amorphous InGaZnO4 (cooled at 270 K/ps), O atom (bonded to 1 In and 2 Ga; 3.01 Å from the defect) at interstitial H (charge -1; as a hydroxyl; nearest metals Zn at 2.5 Å, Ga at 2.8 Å, In at 2.9 Å, Zn at 3.0 Å and Ga at 3.1 Å) by LAK on r2SCAN geometries (remark: such values missed their lab check; a learned potential made the glass; metals trap two of the electrons, and in HSE06 such forms are almost never as stable as charge +1; includes a lasting rearrangement of the glass) → ¹⁷O NMR quadrupolar coupling parameter C_Q 4.74 MHz